Calculated properties

Formula	Case	Theory	Remark	d_min(Ge–Si) [Å]	Longest Ge-Si bond distance [Å]	r(Ge-Ge) [Å]
p(2×2) asymmetric-dimer phase of clean Si0.5Ge0.5(100)	surface Ge atom (bonded to 2 Si and Ge; level with the surface's top heavy atom; one of 2 alike)	r2SCAN+rVV10	one random arrangement of the alloy	2.45	2.50	2.52